PBEsol run on Si₇Sn in Amm2, orthorhombic, +0.75% uniaxial strain along [001] finished: average volume per atom = 21.7 A^3/atom
r2SCAN run on ClCs₂HO in P2₁/m, monoclinic finished: average volume per atom = 28.5 A^3/atom
HSE06 run on AsCaNPt in P4/nmm, tetragonal finished: average volume per atom = 16.9 A^3/atom
PBEsol run on Pb₃Se₅Zn₂ in C2/m, monoclinic finished: average volume per atom = 26.6 A^3/atom
PBEsol run on LaAg4In2 in I4/mmm finished: average volume per atom = 20.6 A^3/atom
MACE-MPA-0 (machine-learned potential) run on Cs₂O₃Pb₂ in I2₁3, cubic finished: average volume per atom = 28.0 A^3/atom
MACE-MPA-0+D3(BJ) (machine-learned potential) run on BiSeCl in P63mc finished: average volume per atom = 29.7 A^3/atom
r2SCAN run on GaN₄Sc₂Y in Pm, monoclinic finished: average volume per atom = 13.9 A^3/atom